Calculated properties

At the DFT-LDA level, the As_Ge defect in A15 V₃Ge (Pm3̄n, No. 223) (site fraction 1/8) (remark: doubtful: it includes the strain energy of another functional's geometry) shows a substitution energy of -0.7 eV.
At the rev-vdW-DF2 level, P substituting for S (site 2 of 2) in ZrPt2S2Te4 (P3m1) (1 in 8) shows an electronic density of states near the Fermi level (within about 0.4 eV) of 0.352 states/eV per atom.
At the HSE06 hybrid DFT level, the As_Ga× defect (next to 4 Sb) in triclinic In₅Ga₂AsSb₆ (P1, No. 1) (28-atom supercell, elemental reference states) (remark: doubtful: it includes the strain energy of another functional's geometry) shows a ΔEf of 1.6 eV.
At the DFT (PBEsol) level, P substituting for C (site 1 of 2) in GeSiC (Cm) (1 in 12) shows a substitution energy of -0.2 eV.
According to DFT (PBEsol), the Te_Se defect (site 2 of 2) in trigonal ordered HgS₀.₇₅Se₀.₂₅ (P3m1, No. 156) (site fraction 1/6) has a substitution energy of 0.3 eV.
According to HSE06 hybrid DFT, the Se_O defect (next to 3 Nb) in R-diniobium pentoxide (site fraction 1/30) has a per-atom volume change ΔV/V0 of 1.530 %.
According to HSE06 hybrid DFT, BeZnS2 (Pmc21) has a unit-cell parameter a of 3.604 Å, a unit-cell parameter b of 6.318 Å, a cell parameter along the c axis of 5.962 Å, a density of 3.389 g/cm³, an average nearest-neighbor distance ⟨dNN⟩ of 2.167 Å and a minimum interatomic distance of 2.100 Å.
According to rev-vdW-DF2, the Mo_Cr defect in cubic WCr₄Ga (F4̄3m, No. 216) (site fraction 1/16) (remark: doubtful: it includes the strain energy of another functional's geometry) has a substitution energy of 0.6 eV.
According to HSE06 hybrid DFT, the (100) surface of CdHg2SeTe2 (Imm2) (6.8 Å film) has a conduction band minimum below the vacuum level of 4.1 eV.
According to DFT (PBEsol), Y substituting for Au in δ-AuSn (P63/mmc) (1 in 16) has an electronic density of states near the Fermi level (within about 0.4 eV) of 0.387 states/eV per atom.
At the HISS level, orthorhombic Zr₂CrN₃ (Immm, No. 71) shows a computed electronic band gap of 0.0 eV.
According to r2SCAN meta-GGA, Sc2IrBiO8 (Cmmm) (remark: not the ground state) has a unit-cell parameter a of 6.674 Å, a unit-cell parameter b of 6.835 Å and a cell parameter along the c axis of 6.431 Å.
According to DFT (PBEsol), the tetragonal Mg₄ScSe₅(100) surface (I4/mmm, No. 139) (7.7 Å slab) has an E_vac − EF of 3.4 eV.
According to r2SCAN meta-GGA, the In_Si defect (9-fold site) in rhombohedral ScRh₃Si₇ (R3̄c, No. 167) (site fraction 1/28) has a substitution energy of 0.9 eV.
According to DFT (PBEsol), the Va_O× defect in monoclinic BaH₄O₂Br₂ (C2/c, No. 15) (36-atom supercell, elemental reference states) has a ΔEf of 3.6 eV.
At the rMS-RPBEl level, a film with its surfaces parallel to the (100) planes of Fe₄Pt₂Pd₂Ni (≈11-Å-thick layer with the outermost Pd substituted by Ag, indices in the ordered crystal's lattice basis) shows an E_vac − EF of 4.1 eV.
According to DFT (PBEsol), tetragonal W₄Ir₅Zn (P4/mmm, No. 123) has an electronic density of states near the Fermi level (within about 0.4 eV) of 0.473 states/eV per atom.
At the vdW-DF2 level, monoclinic Na₅HF₄ (C2/m, No. 12) (remark: doubtful: it includes the strain energy of another functional's geometry) shows an enthalpy of formation of -2.6 eV atom⁻¹.
According to HSE06 hybrid DFT, a film with its surfaces parallel to the (100) planes of ordered Mg₀.₂₅Zn₀.₇₅O (with a thickness of about 11 Å) has a conduction band minimum below the vacuum level of 2.9 eV.
According to vdW-DF-cx, the Nᵢ× defect in monoclinic RhBi₄ (C2/m, No. 12) (30-atom host supercell, Rh-rich regime) (remark: doubtful: it includes the strain energy of another functional's geometry) has a ΔEf of 1.8 eV.
Experimentally, CuSO4 (Pnma) has an ordered moment of 0.83 μB (for Cu, 4.2 K). According to optB86b-vdW+SOC, monoclinic cupric sulfate (P2₁/m, No. 11) (remark: not the ground state) has a largest local magnetic moment (spin contribution) of 0.582 μ_B and a maximum on-site orbital magnetic moment (absolute value) of 0.060 μ_B.
At the r2SCAN meta-GGA level, the W_Ta defect in cubic ScTaRuFe (F4̄3m, No. 216) (site fraction 1/8) shows a substitution energy of 1.3 eV.
At the HSE06 hybrid DFT level, the orthorhombic calcium iridate(110) surface (Cmcm, No. 63) (12.1 Å slab) (remark: doubtful) shows an ionization energy of 5.6 eV.
At the DFT-LDA level, LuB2C (Pbam) shows a computed electronic band gap of 0.0 eV.